tetragonal Cu2 Ga1 Ge1 La1 (I4mm), neutral Ga on the La site (Ga_La), 25 atoms/cell by HSE06 → DOS near EF (about ±0.4 eV) 0.296 states/eV per atom
hexagonal Pb3 Te1 Zr5 (P63/mcm), Ta at the Zr position (Ta_Zr) (8-fold site), 1 out of 20 by SOGGA11 → DOS near EF (about ±0.4 eV) 0.557 states/eV per atom
tetragonal Ge1 Pd9 Zr2 (P4/mmm), Ti at the Zr position (Ti_Zr), 1 out of 4 by AM05 → DOS near EF (about ±0.4 eV) 0.266 states/eV per atom
tetragonal Al2 Cu2 Ir1 Pd1 Ti2 (P-4m2), Li at the Pd position (Li_Pd), 1 out of 4 by vdW-DF2 → DOS near EF (about ±0.4 eV) 0.565 states/eV per atom
tetragonal Rh4 Sn3 Sr2 Zn1 (P-4m2) by LAK → DOS near EF (about ±0.4 eV) 0.434 states/eV per atom
cubic Fe15 Ni1 (Pm-3m), neutral Fe vacancy (V_Fe) (site 4 of 4), 32 atoms/cell by MS-PBEl → DOS near EF (about ±0.4 eV) 0.793 states/eV per atom, spin polarisation in the vicinity of the Fermi level -30.87 %, maximum spin magnetic moment on a single atom 2.792 μB
tetragonal Au2 Ni1 (I4/mmm) by r2SCAN+rVV10 → DOS near EF (about ±0.4 eV) 1.150 states/eV per atom
hexagonal As2 Cu1 Pd1 Sr2 (P-6m2), La at the Sr position (La_Sr), 1 out of 8 by HSE06 (remark: doubtful) → DOS near EF (about ±0.4 eV) 0.129 states/eV per atom
tetragonal Ag1 Pt1 Zr4 (P4/mmm), neutral Zr on the Ag site (Zr_Ag), 24 atoms/cell by r2SCAN → DOS near EF (about ±0.4 eV) 0.759 states/eV per atom
rhombohedral Fe7 Nb6 (R-3m), Hf at the Nb position (Hf_Nb) (8-fold site), x_Hf = 16.7% by AM05 → DOS near EF (about ±0.4 eV) 1.183 states/eV per atom, spin polarisation in the vicinity of the Fermi level -5.13 %, cell spin magnetic moment 7.553 μB, maximum spin magnetic moment on a single atom 1.435 μB
orthorhombic Cd7 Ga1 Mg1 (Fmm2) by PBEsol → DOS near EF (about ±0.4 eV) 0.344 states/eV per atom, highest Γ-point phonon frequency of the simulation cell 193.2 cm^-1, E_mix (ref. MgCd8 and MgGa8, both I4/mmm) 12.53 meV per atom
orthorhombic Mn4 Si2 Y1 (Cmmm), neutral Mn on the Si site (Mn_Si), 28 atoms/cell by PBEsol → DOS near EF (about ±0.4 eV) 0.782 states/eV per atom
monoclinic C3 N4 Zr7 (C2/m), neutral Zr vacancy (V_Zr) (site 1 of 4), 42 atoms/cell by r2SCAN+SOC → DOS near EF (about ±0.4 eV) 0.232 states/eV per atom
ZrPt2Se4Te2 (P3m1), Ta substituting for Zr, 1 in 4 by vdW-DF2 → DOS near EF (about ±0.4 eV) 0.346 states/eV per atom
triclinic ordered Cs0.5Rb0.5Hg (P-1) by vdW-DF3-opt1 → DOS near EF (about ±0.4 eV) 0.646 states/eV per atom
hexagonal Ge2 Hf3 Ru3 Si1 (P-62m) by HSE06 → DOS near EF (about ±0.4 eV) 0.300 states/eV per atom
rock-salt HfC (Fm-3m), Ag substituting for Hf, 1 in 16 by r2SCAN → DOS near EF (about ±0.4 eV) 0.182 states/eV per atom
tetragonal Ba4 Ca1 Zn1 (P4/mmm) by HISS → DOS near EF (about ±0.4 eV) 1.119 states/eV per atom
MgLaRu2Ge2 (P4mm), neutral Ge-on-Mg antisite, 24-atom cell by MS1 → DOS near EF (about ±0.4 eV) 0.430 states/eV per atom
trigonal Fe1 Mn2 O9 Sr3 (P3m1), neutral Sr vacancy (V_Sr) (site 2 of 3), 45 atoms/cell by r2SCAN (remark: doubtful) → DOS near EF (about ±0.4 eV) 0.234 states/eV per atom
hexagonal Si3 Yb5 (P63/mcm) by r2SCAN (remark: doubtful) → DOS near EF (about ±0.4 eV) 7.831 states/eV per atom
Y3Ir2Ga9 (C2/m) by TM → DOS near EF (about ±0.4 eV) 0.263 states/eV per atom
triclinic P4 Zr7 (P-1) by PBEsol → DOS near EF (about ±0.4 eV) 0.694 states/eV per atom
triclinic C4 Hf1 Mo1 Zr2 (P-1), N at the C position (N_C) (next to 2 Hf, 1 Mo and 3 Zr), 1 out of 16 by PBEsol → DOS near EF (about ±0.4 eV) 0.327 states/eV per atom
Cu3Au-type TiPt3, La at the Ti position (La_Ti), 1 out of 8 by HSE06 → DOS near EF (about ±0.4 eV) 0.204 states/eV per atom
trigonal Ca1 Ge2 (P-3m1) by r2SCAN+SOC → DOS near EF (about ±0.4 eV) 0.203 states/eV per atom
trigonal Ga1 Sc3 Zn2 (P-3m1), Ti at the Sc position (Ti_Sc) (8-fold site), 1 out of 18 by OFR2 → DOS near EF (about ±0.4 eV) 0.678 states/eV per atom
RuNi (P3m1) by optB88-vdW → DOS near EF (about ±0.4 eV) 1.361 states/eV per atom
monoclinic Co3 Ni1 P4 (Pm), neutral P vacancy (V_P) (next to 4 Co and 2 Ni), 32 atoms/cell by r2SCAN+rVV10 → DOS near EF (about ±0.4 eV) 0.447 states/eV per atom
cubic Al2 Cu1 Pd1 (Fm-3m), Co at the Pd position (Co_Pd), 1 out of 8 by PBEsol → DOS near EF (about ±0.4 eV) 0.239 states/eV per atom
tetragonal Ag2 Al9 Ti1 (P4/mmm), Au at the Ag position (Au_Ag), 1 out of 8 by HSE06 → DOS near EF (about ±0.4 eV) 0.329 states/eV per atom
Zr7C2N5 (P-1), neutral Zr vacancy (next to 6 N), 28-atom cell by HSE06 → DOS near EF (about ±0.4 eV) 0.186 states/eV per atom